Computed values

crystal & symmetry & case & theory & remark & result \\
\hline
triclinic C6H12AgN2O8 & P-1, No. 2 & +2.4% biaxial strain in the (001) plane & HSE06+D3(BJ) & - & density of states within about 0.4 eV of the Fermi energy 0.096 states/eV per atom \\
orthorhombic Ag12 Au1 Sb3 & Fmm2, No. 42 & - & AM05 & doubtful: the average over energy may be far from the value at the Fermi level itself, and can even change the other way & density of states within about 0.4 eV of the Fermi energy 0.251 states/eV per atom \\
Zr2Nb3CrN6 & P3m1 & no spin & DFT (LDA) & - & density of states within about 0.4 eV of the Fermi energy 0.490 states/eV per atom \\
trigonal S4 Se1 Sn4 Te3 & P3m1, No. 156 & -1% biaxial strain in the (0001) plane & HSE06+D3(BJ) & - & density of states within about 0.4 eV of the Fermi energy 0.187 states/eV per atom \\
tetragonal Ag6 Al1 In1 Mg8 & I4/mmm, No. 139 & - & DFT-r2SCAN & - & density of states within about 0.4 eV of the Fermi energy 0.281 states/eV per atom \\
SrAcFeO4 & I4mm & spins parallel & rev-vdW-DF2 & - & density of states within about 0.4 eV of the Fermi energy 0.360 states/eV per atom; near-E_F spin polarization -41.76 %; largest on-site spin moment 2.955 μ_B \\
rhombohedral Mn1 Sb4 Se8 & R-3m, No. 166 & - & vdW-DF-cx & - & density of states within about 0.4 eV of the Fermi energy 0.396 states/eV per atom; near-E_F spin polarization 11.68 %; largest on-site spin moment 3.766 μ_B \\
spinel NiRh2S4 & - & - & WC & - & density of states within about 0.4 eV of the Fermi energy 0.583 states/eV per atom \\
Ca4Ir2PdPtN4 & Fmmm & - & PBEsol+SOC & - & density of states within about 0.4 eV of the Fermi energy 0.360 states/eV per atom \\
triclinic As2 Fe3 O8 & P-1, No. 2 & +2% biaxial strain in the (001) plane & DFT-PBEsol & - & density of states within about 0.4 eV of the Fermi energy 0.535 states/eV per atom; near-E_F spin polarization -98.35 %; largest on-site spin moment 3.445 μ_B; strain energy E_s 4.952 meV atom⁻¹; average in-plane stress (tensile positive) 3.182 GPa \\
MnPd3Ni12 & P4/mmm & - & WC & - & density of states within about 0.4 eV of the Fermi energy 1.447 states/eV per atom; near-E_F spin polarization -45.44 %; largest on-site spin moment 3.164 μ_B \\
monoclinic Li2 O3 Ru1 & C2/m, No. 12 & - & DFT-r2SCAN & - & density of states within about 0.4 eV of the Fermi energy 0.418 states/eV per atom \\